Computed values

When orthorhombic ZrNiSi (Imma, orthorhombic) is calculated with r²SCAN, the E<sub>form</sub> is -0.7 eV atom⁻¹.
We ran MACE-MPA-0 (machine-learned potential) on Mg2AuRh (Fm-3m) and found that its E<sub>form</sub> is -0.6 eV atom⁻¹.
When tetragonal Zn<sub>2</sub>SnSiAs<sub>4</sub> (I-42m, tetragonal) is calculated with r²SCAN, the E<sub>form</sub> is -0.3 eV atom⁻¹.
We ran r²SCAN on HfAu6Ga (P4/mmm) and found that its E<sub>form</sub> is -0.2 eV atom⁻¹.